formula	space group	method	remark	E_form [eV per atom]
SnPbCr2O8	Immm, #71	PBEsol	-	-1.56
InGa5P3As3	Cm	PBEsol	-	-0.31
La3Te2S	I4/mmm, #139	WC	-	-1.76
GaAlO3	R3c, #161	vdW-DF	doubtful: it includes the strain energy of another functional's geometry	-2.47